Calculated properties

## gas-phase reaction Mo(NH2)Cl4 + NH3 → Mo(NH2)2Cl3 + HCl
CCSD(T)//ωB97X-D3(BJ) results
remark: the same calculation in ωB97M-V missed its lab check on transition metals' reaction enthalpies
heat of reaction ΔH at 298 K: 9.9 kJ/mol

## insertion reaction IrCl3 + SiCl2 → Ir(SiCl3)Cl2 in the gas phase
r2SCAN-D4//ωB97X-D3(BJ) results
remark: the same calculation in ωB97M-V missed its lab check on transition metals' reaction enthalpies; strong spin-orbit coupling is left out
heat of reaction ΔH at 298 K: -326.0 kJ/mol

## the gas-phase protolysis Pt(CH3)CpCl2 + HCl → PtCpCl3 + CH4
PBE0-D3(BJ)//ωB97X-D3(BJ) results
remark: the same calculation in ωB97M-V missed its lab check on transition metals' reaction enthalpies
heat of reaction ΔH at 298 K: -16.3 kJ/mol

## homogeneous gas reaction in which Mo(CH3)Cl3 and Al(CH3)3 swap ligands to yield Mo(CH3)2Cl2 and Al(CH3)2Cl
r2SCAN-D4//ωB97X-D3(BJ) results
remark: not checked against measurements
heat of reaction ΔH at 298 K: -41.5 kJ/mol

## bimolecular gas-phase abstraction step Br + Sn(CH3)4 → Sn(CH2)(CH3)3 + HBr
ωB97M-V//ωB97X-D3(BJ) results
heat of reaction ΔH at 298 K: 71.6 kJ/mol
reaction free energy ΔG at 100 °C and 1 bar: 50.0 kJ/mol
reaction free energy ΔG at 200 °C and 1 bar: 44.1 kJ/mol
reaction free energy ΔG at 300 °C and 1 bar: 38.2 kJ/mol
reaction free energy ΔG at 400 °C and 1 bar: 32.3 kJ/mol

## the gas-phase ligand exchange Ti(CH3)Cl3 + BCl3 → TiCl4 + BCl2CH3
ωB97M-V//ωB97X-D3(BJ) results
remark: not checked against measurements
heat of reaction ΔH at 298 K: -88.2 kJ/mol
reaction free energy ΔG at 100 °C and 1 bar: -86.6 kJ/mol
reaction free energy ΔG at 200 °C and 1 bar: -85.6 kJ/mol
reaction free energy ΔG at 300 °C and 1 bar: -84.4 kJ/mol
reaction free energy ΔG at 400 °C and 1 bar: -83.1 kJ/mol

## gas-phase SiH2Cl2 activation by Ir(CH2CHCH2)(CO)3 through oxidative addition to yield IrH(CH2CHCH2)(SiHCl2)(CO)3
PW6B95-D3(BJ)//ωB97X-D3(BJ) results
remark: the same calculation in ωB97M-V missed its lab check on transition metals' reaction enthalpies
heat of reaction ΔH at 298 K: -51.4 kJ/mol

## homogeneous gas reaction in which SiBr2(CH3)2 and Al(CH3)3 swap ligands to yield SiBr(CH3)3 and Al(CH3)2Br
PBE0-D3(BJ)//ωB97X-D3(BJ) results
remark: not checked against measurements
heat of reaction ΔH at 298 K: -79.8 kJ/mol

## homogeneous gas reaction in which PtHCl(CO)2 and AlH3 swap ligands to yield PtH2(CO)2 and AlH2Cl
PBE0-D3(BJ)//ωB97X-D3(BJ) results
remark: not checked against measurements
heat of reaction ΔH at 298 K: -119.5 kJ/mol

## gas-phase abstraction Ni(Me-amd)2 + H → Ni(CH3NC(CH3)NCH2)(Me-amd) + H2, Me-amd: N,N'-dimethylacetamidinate
ωB97M-V//ωB97X-D3(BJ) results
remark: this method missed its lab check on transition metals' reaction enthalpies; spin-contaminated
heat of reaction ΔH at 298 K: -89.2 kJ/mol
reaction free energy ΔG at 100 °C and 1 bar: -101.0 kJ/mol
reaction free energy ΔG at 200 °C and 1 bar: -104.6 kJ/mol
reaction free energy ΔG at 300 °C and 1 bar: -108.4 kJ/mol
reaction free energy ΔG at 400 °C and 1 bar: -112.2 kJ/mol

## the gas-phase ligand exchange MoHCp(CO)3 + AlCl3 → MoCpCl(CO)3 + AlHCl2
PW6B95-D3(BJ)//ωB97X-D3(BJ) results
remark: not checked against measurements
heat of reaction ΔH at 298 K: 104.7 kJ/mol

## homogeneous gas reaction in which IrCl(CO)3 and Si2H6 swap ligands to yield IrH(CO)3 and SiH3SiH2Cl
CCSD(T)//ωB97X-D3(BJ) results
remark: not checked against measurements
heat of reaction ΔH at 298 K: -11.8 kJ/mol

## gas-phase reaction of Co(CH2CHCH2)(CO)3 with CH3CH(CH3)OH to form Co(CH3CH(CH3)O)(CO)3 by proton transfer and CH3CHCH2 elimination
PW6B95-D3(BJ)//ωB97X-D3(BJ) results
remark: the same calculation in ωB97M-V missed its lab check on transition metals' reaction enthalpies
heat of reaction ΔH at 298 K: 21.1 kJ/mol

## the gas-phase protolysis W(NH2)2Cl4 + NH3 → W(NH2)3Cl3 + HCl
ωB97M-V//ωB97X-D3(BJ) results
remark: this method missed its lab check on transition metals' reaction enthalpies
heat of reaction ΔH at 298 K: 6.8 kJ/mol
reaction free energy ΔG at 100 °C and 1 bar: 8.3 kJ/mol
reaction free energy ΔG at 200 °C and 1 bar: 8.0 kJ/mol
reaction free energy ΔG at 300 °C and 1 bar: 7.5 kJ/mol
reaction free energy ΔG at 400 °C and 1 bar: 6.8 kJ/mol

## gas-phase reaction SiH3N(CH3)2 + PH3 → PH2SiH3 + HN(CH3)2
ωB97M-V//ωB97X-D3(BJ) results
heat of reaction ΔH at 298 K: 33.9 kJ/mol
reaction free energy ΔG at 100 °C and 1 bar: 28.8 kJ/mol
reaction free energy ΔG at 200 °C and 1 bar: 27.2 kJ/mol
reaction free energy ΔG at 300 °C and 1 bar: 25.6 kJ/mol
reaction free energy ΔG at 400 °C and 1 bar: 23.9 kJ/mol

## insertion reaction RhCl3 + SiHCl → Rh(SiHCl2)Cl2 in the gas phase
PW6B95-D3(BJ)//ωB97X-D3(BJ) results
remark: the same calculation in ωB97M-V missed its lab check on transition metals' reaction enthalpies; a ground state's spin is unsure
heat of reaction ΔH at 298 K: -371.5 kJ/mol